First-principles data

Task: estimate the DD-RSH-CAM result for NaBO₂ (Cmc2₁).
Answer: theoretical energy gap 9.41 eV

Q: What does hybrid DFT (HSE06) give for alpha-Zr (P6₃/mmc) (+4.5% shear strain between [11-20] and [0001])?
A: The D(E) averaged from about 0.2 eV below to about 0.2 eV above EF is 0.627 states/eV per atom and the mean magnitude of the group velocity on the Fermi surface is 4.644 10⁵ m/s.

Task: estimate the rSCAN result for AgAuInBS₄ (I4̄) (remark: doubtful: it includes the strain energy of another functional's geometry).
Answer: Ag₂InBS₄–Au₂InBS₄ mixing energy (I4̄ endmembers as reference) -2.405 meV per atom

Q: What does r²SCAN+rVV10 give for Rh₅Cd (P4/mmm)?
A: The formation energy from the elements is 0.01 eV per atom.

Task: estimate the PET-OMat-S (machine-learned potential) result for Mo₂WB₆ (R3̄m) (remark: without LO-TO splitting).
Answer: maximum zone-center phonon frequency (no LO-TO splitting) 849 cm^-1

Task: estimate the WC result for L21 MnCo₂Al (-0.8% biaxial strain in the (001) plane).
Answer: D(E) averaged from about 0.2 eV below to about 0.2 eV above EF 0.528 states/eV per atom, mean magnitude of the group velocity on the Fermi surface 1.630 10⁵ m/s, spin polarization near EF 84.78 % and max. atomic spin moment ms 2.562 Bohr magnetons

Task: estimate the evGW@r²SCAN result for wolframite-type ScTaO₄ (-3% uniaxial strain along [010]).
Answer: theoretical minimum direct band gap 6.793 eV

Q: What does PET-OMAD-S (machine-learned potential) give for Sc₂Se (I4/mmm) (on the lattice of Sc2Te)?
A: The lowest zone-center optical phonon frequency (negative if imaginary) is 77.68 cm^-1.

Q: What does PET-OMAD-S (machine-learned potential) give for Pb₃CdS₄ (C2/m) (remark: without LO-TO splitting)?
A: The maximum zone-center phonon frequency (no LO-TO splitting) is 244 cm^-1.

Q: What does DFT-PBEsol give for RbSbTe₂ (R3m)?
A: The orientationally averaged effective hole mass (harmonic average) is 0.972 m0, the Voigt–Reuss–Hill shear modulus is 14.92 GPa, the VRH Young's modulus is 38.08 GPa, the elastic constant C11 is 46.38 GPa and the elastic constant C12 is 18.54 GPa.

Task: estimate the r²SCAN+D3(BJ) result for In₂TeS₄ (C2/m) (-1.5% biaxial strain in the (001) plane) (remark: without LO-TO splitting).
Answer: maximum zone-center phonon frequency (no LO-TO splitting) 356 cm^-1

Task: estimate the DFT (r2SCAN) result for Sc₂S₂Se (Immm) (+2% uniaxial strain along [001]).
Answer: E_strained − E_unstrained 1.828 meV per atom and uniaxial stress σ (positive in tension) 1.394 GPa